Simulation summary

| Crystal | System | Theory | Remark | O 1s core ionization energy (relative to the vacuum level of the surface with no adsorbate, calibrated using one experimental peak) [eV] | O 1s core-level shift with respect to the substrate line [eV] |
|---|---|---|---|---|---|
| OH-terminated α-cristobalite SiO2(101) bearing 4.9 single Si–OH groups per square nanometer | O atom (in a molecule with no bond to the surface; bonded to H and C; donating an H bond to O) of intact adsorbed CF3COOH, adsorption density 0.61 nm⁻² | PBEsol ΔSCF on r2SCAN+rVV10 geometries | its lab check passed, but had no case like this | 540.07 | 2.13 |